DFT results

Task: estimate the r2SCAN+rVV10 result for CsHg5Cl11 (space group C2/m).
Answer: energy of formation -1.05 eV per atom